cubic GdY3Ni4Sb4 in #215 | MACE-MPA-0 (machine-learned potential) | volume: 22 Å³/atom